Q: What does HSE06 on r²SCAN+rVV10 geometries give for a free-standing Hf0.5Zr0.5O2 slab (parent phase: tetragonal P42/nmc, orientation: (001), cation layers: 6) (indexed on a 3.6 × 3.6 × 5.2 Å cell, Hf and Zr in alternate planes, with 3 H2O taken up on each face per 26 Å² cell) (remark: the same calculation in r2SCAN+rVV10 missed its lab check; the film left that phase as it relaxed, and what it became depends on the search)?
A: The integral adsorption energy per H2O, starting from the uncovered film (negative for exothermic uptake) is -0.935 eV.

Q: What does PBEsol (partly with r²SCAN force constants) + T-matrix and Boltzmann transport give for a scandium substitutional in cubic diamond (C) (charge +1, no free-carrier scattering) (remark: the same calculation in r2SCAN missed its lab check on dopants that give free carriers; rough, as its electronic state depends on the k-points; rough, as it relaxed to another structure than r2SCAN's; that move may be an artifact of one k-point; rough, as its distortion may be an artifact of one k-point)?
A: The lattice thermal conductivity (LTC) with 1 × 10^17 defects/cm^3 at room temperature is 2290 W m⁻¹ K⁻¹, the κL at room temperature with 1 × 10¹⁸ defects/cm³ is 2100 W m⁻¹ K⁻¹, the κ_lat(300 K) at a defect concentration of 1×10¹⁹ cm⁻³ is 1330 W m⁻¹ K⁻¹ and the phononic thermal conductivity at room temperature with 1 × 10²⁰ defects per cubic centimeter is 456 W m⁻¹ K⁻¹.

Task: estimate the optB88-vdW//rev-vdW-DF2 result for the reaction SiH3OCH(CH2N(CH3)2)(CH3)* → SiH2OCH(CH2N(CH3)2)(CH3)* + H* on Ni/Si-terminated NiSi(010) (axes b < a < c) (remark: the same calculation in rev-vdW-DF2 missed its lab check; it probably has a faster way to split).
Answer: intrinsic activation energy of the surface step, from the adsorbed reactant 0.04 eV and transition-state energy referenced to the vapor-phase reactant -1.47 eV

Task: estimate the rev-vdW-DF2 result for IrO(CH2CHCH2) adsorbed on Ir(211) (remark: this method missed its lab check).
Answer: formation energy referenced to solid Ir and gas-phase CH4, H2O and H2 2.03 eV

Task: estimate the r2SCAN result for an O atom (bonded to 2 Ga and 1 Zn; 3.36 Å from the defect) at interstitial H (charge -1; as a hydroxyl; nearest metals Ga at 2.3 Å, Zn at 2.4 Å, In at 2.6 Å, Zn at 2.9 Å and In at 3.0 Å) in low-density non-crystalline InGaZnO4 (mass density 4.75 g/cm³) (remark: such values missed their lab check; a learned potential made the glass; metals trap two of the electrons, and in HSE06 such forms are almost never as stable as charge +1).
Answer: oxygen-17 quadrupolar coupling C_Q 4.35 MHz and asymmetry parameter η of the electric field gradient tensor 0.73

Q: What does RPBE give for Al segregated to the coincidence interface between Cu(001) and TiN(001) (one solute atom per 0.83 nm², matched at 13:9 surface cells, rotated by 33.7°, TiN strained by 1.5% and 1.5%) (remark: the same calculation in r2SCAN missed its lab check; an idealized interface, with no sites tried inside the TiN)?
A: The Rice-Wang change in work of separation per solute atom, solute on the TiN fracture surface (negative if embrittling) is 1.77 eV.

Q: What does r²SCAN+rVV10//rev-vdW-DF2 give for C36 NbZn2 (P63/mmc) (remark: not checked against measurements)?
A: The enthalpy of formation at 298 K (harmonic approximation) is -0.243 eV per atom.

Q: What does scalar-relativistic MP2 give for the Te + W system (two neutral atoms in free space) (lowest electronic state found, classical scattering by the repulsive part of the potential, by centre-of-mass energy) (remark: not checked against measurements; less sure, as one determinant describes the pair poorly)?
A: The diffusion cross-section Q⁽¹⁾ at E = 100 eV is 5.71 Å².

Q: What does r²SCAN-D4//ωB97X-D3(BJ) give for the gas-phase dissociative electron attachment e⁻ + Pt(PF3)3 → Pt(PF3)2 + PF3⁻ (remark: not checked against measurements)?
A: The thermodynamic threshold energy at 0 K is 1.66 eV.

Task: estimate the ωB97M-V//ωB97X-D3(BJ) result for electron-attachment-induced OH loss from gas-phase ReO(OH) giving ReO⁻ (remark: not checked against measurements).
Answer: thermodynamic threshold energy at 0 K 3.43 eV

Task: estimate the B2GP-PLYP-D3(BJ)//ωB97X-D3(BJ) result for the process TaHCl4(g) + e⁻ → TaCl4(g) + H⁺(g) + 2e⁻ (remark: not checked against measurements).
Answer: thermodynamic threshold energy at 0 K 16.02 eV

Task: estimate the r²SCAN+rVV10//PBE0-D3(BJ) result for the gas-phase reaction Al(C2H5)2I → Al(C2H5) + CH3CH2I (remark: not checked against measurements).
Answer: ΔrH(298 K) 318.6 kJ/mol

Q: What does ωB97X-D3(BJ) give for gaseous VOF2 (name: difluorooxovanadium)?
A: The interatomic distance d(V-O) is 1.552 Å, the center-to-ligand V-F separation is 1.756 Å, the F–V–F interatomic angle is 124 ° and the F-V-O bond angle is 118 °.

Task: estimate the r2SCAN result for a two-dimensional SnTe monolayer with the SnS-type lattice (at +4% strain along the zigzag axis with the other axis held, in a form with the cell's two metals shifted opposite ways, on the polar form's lattice) (remark: not checked against measurements).
Answer: E − E_polar 52.41 meV per 4-atom cell

Task: estimate the r2SCAN result for a nitrogen substitutional adjacent to a gallium substitutional in c-Si (in its lowest form at each charge).
Answer: lowest eigenvalue of the elastic dipole tensor in charge state 0 (positive for lattice expansion) -13.2 eV, second-largest principal component of the elastic dipole tensor for charge state 0 (positive if the defect expands the lattice) -13.2 eV and P1 in the 0 charge state (elastic dipole principal values ordered P1 ≥ P2 ≥ P3, positive for dilatation of the crystal) -6.0 eV

Q: What does rev-vdW-DF2//PBE0-D3(BJ) give for the gas-phase reaction Al(CH2CHCH2)I2 → Al(CH2CHCH)I + HI (remark: not checked against measurements)?
A: The ΔrH(298 K) is 216.6 kJ/mol.

Q: What does B2GP-PLYP-D3(BJ)//ωB97X-D3(BJ) give for the gas-phase dissociative electron attachment e⁻ + Ir(thd) → Ir + thd⁻ (thd: 2,2,6,6-tetramethyl-3,5-heptanedionato) (remark: not checked against measurements; includes a large, rough spin-orbit shift)?
A: The thermodynamic threshold energy at 0 K is 0.61 eV.

Q: What does HISS give for a Si dangling bond (backed by three C) near the interface of SiO2 on 4H-SiC(11-20) (0.8 Å into the 4H-SiC from interface 2, total charge 0, reaction: Si• + H2 → Si-H + H) (remark: one path at one site in one model; the H2 is bound to the site; the same calculation in HSE06 missed its lab check)?
A: The IS energy referenced to the separated reactants, neutral dangling bond and gas-phase H2 is 1.19 eV, the apparent reaction barrier measured from the isolated neutral dangling bond and gaseous H2 is 1.30 eV, the EFS − E(DB⁰) − E(H2, gas) is 1.20 eV and the E(separated products) − E(separated reactants) is 0.77 eV.

Q: What does PBEsol ΔSCF on r²SCAN+rVV10 geometries give for a Ru atom (bonded to 4 O) of intact adsorbed RuO4 on W(110) (clean surface) (coverage 0.88 per nm²) (remark: its lab check passed, but had no case like this; partly dissociated, with a bond stretched by over 18%; its calibration, in a metal, may not carry over; at best metastable, as a reacted form is lower; less sure for a transition metal in a compound)?
A: The BE(Ru 3d5/2) relative to the Fermi edge with single-line experimental calibration is 280.65 eV.

Q: What does RPBE on r²SCAN+rVV10 geometries give for a short-circuited Pt(111)/Hf0.5Zr0.5O2(111)/Pt(111) capacitor with the film in the ferroelectric Pca2_1 phase (6 cation planes thick, ordered alloy, fcc Pt strained to fit the film, abrupt single-domain model, polarization counted from cubic fluorite) (remark: the same calculation in r2SCAN+rVV10 missed its lab check; an electrode reconstructed; includes any change in the interface's bonding)?
A: The ferroelectric modulation of the electron barrier height (polarisation away from minus towards the electrode) is -0.01 eV.

Q: What does HSE06 give for Cl on O's site in amorphous Ga-Zn oxide (Ga:Zn = 1:2) (at an O site originally bonded to Ga at 1.89 Å, Zn at 1.96 Å, Zn at 2.01 Å, Zn at 2.02 Å) (remark: a learned potential made the glass; not checked against measurements; one site in one model)?
A: The ΔE for filling V_O with ½Cl2 (q = 0 → +1, EF = E_CBM, negative if favorable) is -1.84 eV and the ΔE for filling V_O with ½Cl2 (q = +2 → +1, EF = E_CBM, negative if favorable) is -2.38 eV.

Q: What does rev-vdW-DF2//r²SCAN+rVV10 give for MoO2Cl2 adsorbed on a full inhibitor layer of butylphosphonic acid (bound by BuPO3H2 + OH* → PC4H10O3* + H2O; 3.3 per nm²), less one molecule per cell, on amorphous HfO2 surface bearing 6.7 OH groups per nm² (1.19 nm² cell) (remark: not checked against measurements; one patch of a glass that a learned potential made)?
A: The E_ads of the molecule (negative = bound) is -0.83 eV.

Task: estimate the harmonic transition-state theory on RPBE//rev-vdW-DF2 result for the reaction Mo(CH2CHCH2)Cp(CO)2* → Mo(CH2CHCH2)(CO)2* + (Cp)* on Mo(110) precovered with 1.7 (Cp) per nm² (1.75 nm² cell) (remark: a lower path may have been missed; only an estimate, as no saddle converged; may be too fast, as any rise to the separated fragments isn't counted; DFT didn't follow the whole path).
Answer: log10 of the reactive sticking probability at 300 °C, assuming no blocking by the layer -6.4

Task: estimate the HSE06 result for interstitial carbon adjacent to an arsenic-on-silicon substitution in 4H-SiC (P6_3mc) (4H polytype, charge 0, spin 1/2, on the hexagonal site of Si, about Cs symmetry, nucleus: C with 1 C at 1.40 Å, 1 As at 1.77 Å and 3 Si at 1.98 to 2.22 Å, part of the defect and with the most spin).
Answer: ¹³C hyperfine tensor eigenvalue with the smallest absolute value -2.59 MHz, intermediate-magnitude principal value of the ¹³C hyperfine tensor -3.78 MHz, ¹³C hyperfine tensor eigenvalue with the largest absolute value 133 MHz and core spin-polarisation contribution to the ¹³C Fermi contact term -52.7 MHz